First-principles data

- α-AuTi, Re replacing Au, site fraction 1/16: PBEsol (remark: doubtful: the average over energy may be far from the value at the Fermi level itself, and can even change the other way) density of states within about 0.4 eV of the Fermi energy 0.689 states/eV per atom
- germanium monosulfide (R3m), (11-20) slab, 9.4 Å slab: PBEsol calculated bandgap energy 0.66 eV; vs measured: bulk GeS (orthorhombic distorted rocksalt, Pnma): band gap = 1.7 eV
- Hf2NbS8Zr (Pm), nanosheet, N = 2 layers: vdW-DF3-opt2 work function 5.67 eV
- CrIr2 (Cmcm), (001) slab, 6.4 Å slab: r²SCAN average nearest-neighbor distance 2.562 Å, distance between the top and bottom atomic planes of the slab 4.268 Å, shortest interatomic distance d_min 2.511 Å
- C4HfSiTi6 (P-6m2), neutral Ti-site vacancy (site 2 of 3), 48-site supercell: HSE06 density of states within about 0.4 eV of the Fermi energy 0.315 states/eV per atom
- S3TeW2 (C2/m), nanosheet, N = 2 layers: LDA electron affinity (EA) 3.55 eV
- C5Ta3TiV (I4mm): HSE06 density of states within about 0.4 eV of the Fermi energy 0.313 states/eV per atom
- BInN2 (I-42d), (110) slab, 6.3 Å slab: r²SCAN electron affinity (EA) 4.13 eV
- La2Pt3Sn (P6_3/mmc), neutral Pt-on-Sn antisite defect, 36-site supercell: HSE06 density of states within about 0.4 eV of the Fermi energy 0.546 states/eV per atom
- Pt2Si2Sn (P6_3/mmc), As replacing Sn, site fraction 1/8: r²SCAN lattice constant a 4.049 Å, cell parameter along the c axis 12.34 Å, mean dopant-site bond length (CN = 6) 2.737 Å, change in average atomic volume -0.562 %
- Ga2Ir2MgSc, (11-20) surface slab, thickness of about 9 Å, with substitution of the outermost Ga by In: HSE06 (remark: doubtful) density of states within about 0.2 eV of the Fermi energy 0.262 states/eV per atom
- BMg2Pd2Pt4, (101) surface slab, parent-cubic {111} orientation, thickness of about 9 Å, with replacement of the outermost magnesium by silver: PBEsol work function 5.26 eV